Computed values

## IrPdRh (#164), neutral Ir-on-Pd antisite (Ir_Pd), 54-atom supercell, elemental reference states
PET-OMat-S (machine-learned potential) results
defect formation energy: 0.33 eV

## CaPtCuGa2 (I-4m2), neutral Ga-on-Cu antisite, 25-atom cell, from the pure elements
DFT-r2SCAN results
defect formation energy: -0.26 eV

## GeLa₃S₂ (#71)
r2SCAN+SOC results
calculated band gap: 0.00 eV

## L12 Rh₃Ta (#221)
TPSS results
density of states within about 0.4 eV of the Fermi level: 0.606 states/eV per atom

## Ti2Ir2In (P4/mbm), neutral In-on-Ir antisite, 40-atom cell
optB88-vdW results
density of states within about 0.4 eV of the Fermi level: 0.590 states/eV per atom

## V2Ir3Al (P4/mmm)
rMS-RPBEl results
density of states within about 0.2 eV of the Fermi level: 0.763 states/eV per atom

## Ge₂NpPd₂ (#139), (100) facet, slab thickness = 8.2 Å
DFT-PBEsol results
remark: doubtful: the result may have an error that comes from the set-up or the analysis
largest spin moment on one atom: 3.881 μB

## NbSbSi (#129), (100) facet, slab thickness = 3.6 Å
DFT (LDA) results
remark: doubtful: it includes the strain energy of another functional's geometry
surface energy: 1.85 J/m²

## Ag₃Ca₂In₂ (#12)
DFT-PBEsol results
volume: 23.2 Å³ per atom

## AlMgNiRu (#216), (110) facet, slab thickness = 16.8 Å
DFT-HSE06 results
calculated band gap: 0.00 eV

## Ba2CN2Br2 (C2/m)
HSEsol results
calculated widest gap near the Fermi level: 4.849 eV
calculated gap between filled and empty levels: 4.849 eV

## LaPt₂Y (#38), (010) facet, slab thickness = 11.5 Å
DFT-r2SCAN results
density of states within about 0.2 eV of the Fermi level: 0.737 states/eV per atom

## Al₂AsCuSe₂ (#119), (100) facet, slab thickness = 3.9 Å
DFT-HSE06 results
ionization potential: 5.41 eV

## Te₄Zr₅ (#87), substitutional Ta on the Zr site (Ta_Zr) (12-fold site), dopant: Ta, 6.67%
optB88-vdW results
density of states within about 0.4 eV of the Fermi level: 0.615 states/eV per atom

## Ba₅MgSr₄ (#123)
SevenNet-l3i5 (machine-learned potential) results
elastic constant C44: 9.70 GPa
Poisson's ratio (Hill average): 0.297
longitudinal speed of sound in a polycrystal: 2.507 km/s
transverse speed of sound in a polycrystal: 1.346 km/s
elastic Debye temperature: 116.0 K

## Cs₂S₄U (#139), substitutional Nb on the U site (Nb_U), 1 out of 5
M05 results
largest spin moment on one atom: 0.102 μB